Q: What does optB86b-vdW give for Ca2Mn2Rh2As3P (C2) (remark: doubtful: it includes the strain energy of another functional's geometry)?
A: The energy of mixing from CaMnRhP2 and CaMnRhAs2 in the I-4m2 structure is 1.271 meV/atom.